Calculated properties

According to DFT (r2SCAN), InAuPr [P-62m] has a density of 10.13 g/cm³, an energy above competing phases of -61 meV/atom and a states at Fermi level of 0.48 per eV per atom.
According to DFT (r2SCAN), MgSc2O [P6_3/mmc] has a density of 3.11 g/cm³, an energy above competing phases of 72 meV/atom, a cohesive energy of 4.72 eV/atom and a states at Fermi level of 0.66 per eV per atom.
At the DFT (r2SCAN) level, Pd2CaSr4Sb [I4/mcm] (no spin) shows a density of 4.64 g/cm³, a cohesive energy of 3.22 eV/atom and a states at Fermi level of 0.72 per eV per atom.
At the DFT (r2SCAN) level, FeCo6 [I4/mmm] shows a density of 8.75 g/cm³, an energy above competing phases of 7 meV/atom, a cohesive energy of 4.78 eV/atom and a states at Fermi level of 0.80 per eV per atom.